Calculated properties

Pd6RhTa (space group I4/mmm, #139)
functional: DFT-r2SCAN
volume per atom: 14.9 Å³/atom

H2Cl6Se (space group C2/c, #15)
functional: r2SCAN+rVV10
volume per atom: 23.0 Å³/atom

CeAg2K3Cl9 (space group P-3m1, #164)
functional: r2SCAN+rVV10
volume per atom: 29.4 Å³/atom

Heusler AlMnRh2
functional: DFT-r2SCAN
volume per atom: 13.6 Å³/atom

Ba2SrGe6 (space group Immm)
functional: DFT-r2SCAN
volume per atom: 30.6 Å³/atom

YLa3Ba3Se8 (space group R-3m, #166)
functional: r2SCAN+rVV10
volume per atom: 32.8 Å³/atom

RbLaZnS3 (space group Cmcm)
functional: r2SCAN+rVV10
volume per atom: 27.6 Å³/atom

Co3La5 (space group P-1, #2)
functional: DFT-r2SCAN
volume per atom: 26.6 Å³/atom